We ran LDA on Ga2Ni12WTa [I4/mmm, tetragonal] (remark: doubtful: it includes the strain energy of another functional's geometry) and found that its ΔH_mix relative to WNi6Ga (P4/mmm) and TaNi6Ga (P4/mmm) is -3.575 meV atom⁻¹.